* PtSe2(0001) on top of SiO2(101) [P41212]: r2SCAN+rVV10 (remark: this method failed a lab check: work of separation) work of separation 0.77 J/m²
* Cu(111)/zircon-type YVO4(110) interface: r2SCAN+rVV10 (remark: this method failed a lab check: a work of adhesion's change between two substrates) work of separation 0.68 J/m², adhesion work (no more than twice the surface energy of the metal) 0.68 J/m², contact angle θ 129 °